| compound | symmetry | theory | remark | alloy formation enthalpy from the Pc parent compounds SnSiO4 and SnGeO4 [meV atom⁻¹] |
|---|---|---|---|---|
| ordered Sn0.5Si0.25Ge0.25O2 | #1 | PW91 | doubtful: it includes the strain energy of another functional's geometry | 3.474 |